According to r2SCAN+rVV10, the reaction Si-O + HBr → Si-Br + H-O of one molecule with one Si-O bond in non-crystalline MgSiO3 (at one 1.66 Å bond picked for a low transition state and for a low product, with the attacked Si bonded to 4 O, and the leaving O to 1 Si and 2 Mg at angles of 93° and 115° to the bond) (remark: this method missed its lab check on reaction energies; a learned potential made the glass; other bonds change too; the search is unsure in glasses with a metal; the molecule splits at another bond first; the attacked bond doesn't fully break; counted from a lower form of the glass) has a reaction energy (from the free gas and the empty glass, negative if favourable) of 0.47 eV.